When scandium-site hafnium (HfSc) (next to 6 S) in Sc4SeS3 in Pm-3m, cubic (1 of 16 replaced) is calculated with r²SCAN, the density of states within about 0.4 eV of the Fermi energy is 0.565 states/eV per atom.

When phosphorus-site nitrogen (NP) (site 1 of 2) in In6P2As3Sb in P3m1, trigonal (1 of 6 replaced) is calculated with r2SCAN-L, the density of states within about 0.4 eV of the Fermi energy is 0.440 states/eV per atom.